[HSE06 hybrid DFT] Sc₂Au₂C (R3̄m): density of states within about 0.2 eV of the Fermi level = 0.185 states/eV per atom
[GW (G0W0@r2SCAN)] HP-Bi₂O₃, -1.6% biaxial strain parallel to (0001): calculated smallest direct gap = 2.430 eV; vs expt.: unstrained Bi2O3 (β, tetragonal, P-421c): band gap = 2.58 eV
[RPA@r2SCAN] NaBC (P-6m2) (remark: doubtful: it includes the strain energy of another functional's geometry): formation energy = -0.14 eV per atom
[SOGGA] TaNbAl (I4mm): density of states within about 0.2 eV of the Fermi level = 1.008 states/eV per atom, mean Fermi velocity = 2.874 10⁵ m/s
[PET-OMAD-S (machine-learned potential)] NaCl-type SrS, uniaxial strain ε = -0.8% along [111]: energy relative to the unstrained cell = 0.358 meV/atom, uniaxial stress, positive in tension = -0.515 GPa
[DFT (PBEsol)] La₂AsTe (P4/mmm): formation energy = -1.57 eV per atom
[r2SCAN meta-GGA] RbLi₂Bi (R3̄m): electron effective mass = 0.15 electron masses
[r2SCAN+rVV10] Ti2NiAl3 (R-3m): density of states within about 0.2 eV of the Fermi level = 0.898 states/eV per atom
[DFT (PBEsol)] SrCaSn₃O₈ (Cm): calculated smallest direct gap = 2.813 eV
[r2SCAN+D3(BJ)] W₂VSi₂Ge (Cmmm): formation energy = 0.14 eV per atom
[HSE06 hybrid DFT] Li2CdIn (F-43m), on the lattice of Li2IrIn: density of states within about 0.2 eV of the Fermi level = 0.187 states/eV per atom, mean Fermi velocity = 13.84 10⁵ m/s
[DFT (PBEsol)] In₂GaBSb₃P (Pmm2): density of states within about 0.4 eV of the Fermi level = 0.082 states/eV per atom, shear modulus (Hill average) = 31.68 GPa, Young's modulus (Hill average) = 80.77 GPa, highest zone-centre vibration of the computed cell = 524.2 cm⁻¹, energy of mixing from In2GaBSb4 and In2GaBP4 in the Pmm2 structure = 11.10 meV/atom, Poisson's ratio (Hill average) = 0.275